Computed values

- tin monophosphide (SnP) in P63/mmc, atoms initially in the NiAs-type arrangement: DFT-PBE average volume per atom 22.2 Å³/atom